Simulation summary

VASP (mBJ) predicts that 15 um 2H-GaN with 8E15/cm3 doping has a breakdown voltage of 2290 V and a field at which an electron creates 10⁴ electron–hole pairs per centimetre travelled of 4.12 MV/cm.
PBE bands corrected to HSE06 with PBE electron-phonon scattering, in energy-diffusion and device equations gives 20 um 2H-SiC with 3E15/cm3 doping a breakdown voltage of 1920 V.